DFT-r2SCAN run on Sc4Ru2RhSn (R-3m, #166) finished: unscreened Drude plasma energy = 3.84 eV, minimum unscreened plasma energy over polarizations = 3.55 eV, energy of the lowest-lying plasmon = 13.35 eV, −ε_1/ε_2 at 633 nm = 0.09, total solar absorptance of an opaque surface = 43 %, VLT (10 nm film) = 37 %